harmonic transition-state theory on rev-vdW-DF2 gives the reaction Ru(CH2CHCHCH2)(PhEt)* → Ru(CH2CHCHCH)(PhEt)* + H* on Ru(0001) precovered with 7.5 NH per nm² (1.59 nm² cell, PhEt: ethylbenzene) (remark: this method missed its lab check on clean surfaces' barriers; an adsorbate's ring lies on the surface, and has nearly left its metal; the layer has a lower arrangement that the search missed; the barrier may be far too high, as the path may not begin at the reactant's lowest pose; may be too fast, as any rise to the separated fragments isn't counted) a base-10 logarithm of the forward reaction rate constant in s⁻¹ at 200 °C of 2.6, a base-10 logarithm of the forward reaction rate constant in s⁻¹ at 300 °C of 4.6 and a base-10 logarithm of the forward reaction rate constant in s⁻¹ at 400 °C of 6.0.